{"formula": "NiSrGe₂", "sg": "P2/m, #10", "case": "neutral Ni on the Ge site (site 2 of 3), supercell of 32 atoms", "xc": "r2SCAN+rVV10", "density of states N(E) averaged over approximately E_F ± 0.4 eV [states/eV per atom]": 0.471}